DFT results

According to r2SCAN, Mo<sub>11</sub>FeSi<sub>24</sub> (C2) has a formation energy of -0.39 eV/atom.
According to r2SCAN, langasite-type Ca<sub>3</sub>Ga<sub>3</sub>TaSi<sub>2</sub>O<sub>14</sub> has a formation energy of -2.91 eV/atom.
According to r2SCAN, Cd<sub>3</sub>BeSe<sub>4</sub> (I-42m) has a formation energy of -0.79 eV/atom.
According to r2SCAN, SrNi<sub>2</sub>Cd (Pmma) has a formation energy of -0.11 eV/atom.
At the r²SCANh level, TlMg16Ga7P8N32 (Cm) shows a formation energy of -0.94 eV/atom.
According to r²SCAN+rVV10, Ba<sub>2</sub>ZnGe<sub>2</sub>O<sub>7</sub> (P-42<sub>1</sub>m) has a formation energy of -2.42 eV/atom.
At the HSE06 level, YFe(BO3)2 (R-3) shows a formation energy of -2.68 eV/atom.
At the r2SCAN level, CaYO(BO<sub>3</sub>) (Pnma) shows a formation energy of -3.38 eV/atom.
At the r2SCAN level, L21 Ru<sub>2</sub>CrSn shows a formation energy of -0.14 eV/atom.
According to vdW-DF3-opt2, DySiO (R-3m) has a formation energy of -2.32 eV/atom.
At the r2SCAN level, CsPO2NH (R-3) shows a formation energy of -1.68 eV/atom.
According to r2SCAN, Zr<sub>8</sub>Al<sub>32</sub>C<sub>32</sub>O (P3m1) (spin-restricted) has a formation energy of -0.38 eV/atom.